Computed values

PBEsol gives the CrBr2(001) surface in P4_2/mnm (d_slab = 7.5 Å) a net magnetic moment of 1.33 μB per atom.
r2SCAN gives a sheet of VCl3 in R-3 (1 layer) a net magnetic moment of 0.50 μB per atom.